Simulation summary

According to MACE-MPA-0 (machine-learned potential), a LiO3Ru(11-20) slab (space group R-3c) (10.1 Å thick) has a surface energy of 0.96 J/m².

At the HSE03+SOC level, a CrMo2N4W(11-20) slab (space group P-6m2) (7.0 Å thick) (remark: doubtful: it includes the strain energy of another functional's geometry) shows a surface energy of 2.52 J/m².

At the r2SCAN meta-GGA level, a CuRh2Sc4Zn(10-10) slab (space group R-3m) (6.6 Å thick) shows a surface energy of 1.60 J/m².

At the DFT (PBEsol) level, the (110) surface of CaSc2Pt3 (space group P4/mmm) (9.2 Å film) shows a surface energy of 1.15 J/m².